First-principles data

CdCsI6U (#149) by r²SCAN+U => site moments (U) 2.86 μB
C8H7EuO9S (P-1) by r²SCAN+rVV10 => site moments (Eu) 6.00 μB